Computed values

MACE-MPA-0 (machine-learned potential) run on hemusite (MoSnCu6S8), [110], [001] shear strain component = +5.4% finished: E(ε) − E(0) = 4.909 meV atom⁻¹, σ_shear = 1.448 GPa
DFT (r2SCAN) run on Al4AgCo3 in P4/mmm, no. 123, pressure: 6 GPa finished: calculated band-gap energy = 0.0 eV
DFT-PBEsol run on BaLi2GeS4 in P-42c finished: V/N = 23 A^3/atom
PBEsol+DMFT run on Fe2NiSe4 in C2/m, no. 12, under biaxial strain of -2.25% in the (001) plane finished: long-time d-shell moment in the paramagnet (maximum over sites) = 1.744 Bohr magnetons, maximum instantaneous local moment of a d shell = 2.358 Bohr magnetons, mass enhancement m*/m = 3.182
DFT-PBEsol run on Cu2AgPTe4 in Ama2, no. 40 (remark: doubtful: it relaxed to a cell whose proportions differ from the given one's by over 8%) finished: DOS near E_F (about ±0.4 eV) = 0.468 states/eV per atom, energy relative to the I-42m ordering = 58.66 meV atom⁻¹
DFT-PBEsol run on MnAlSb2O8 in Cmmm, no. 65, keeping the CrMnSb2O8 lattice finished: net spin moment = 0.3 μB/atom
DFT (r2SCAN) run on Cd2TaTi3C2 in P3m1, no. 156 finished: ρ_calc = 7.912 g/cm3, mean nearest-neighbour distance = 2.349 Å, lattice parameter a = 3.102 Å, cell parameter along the c axis = 14.44 Å, mean distance between the cadmium site and the 12 closest atoms = 3.075 Å
DFT-PBEsol run on NiBaTe2O8 in R-3, no. 148, parallel spin alignment finished: lattice parameter a = 5.150 Å, ρ_calc = 5.676 g/cm3, mean nearest-neighbour distance = 1.964 Å
DFT-PBEsol run on RuZrSi in P-62m, no. 189, [1-100], [0001] shear strain component = +2.4% finished: DOS near E_F (about ±0.2 eV) = 0.464 states/eV per atom, E(ε) − E(0) = 3.598 meV atom⁻¹, σ_shear = 3.082 GPa
DFT-PBEsol run on AlPt2CaSi in P4/nmm, no. 129 finished: frequency of the lowest Γ-point optical mode (negative values denote imaginary frequencies) = 57.64 cm⁻¹
DFT (LDA) run on InMnTi2 in P4/mmm, no. 123, pressure: 2 GPa finished: calculated band-gap energy = 0.0 eV
DFT-PBEsol run on Zr3Ge2SiN8 in R3m, no. 160 finished: DOS near E_F (about ±0.4 eV) = 0.146 states/eV per atom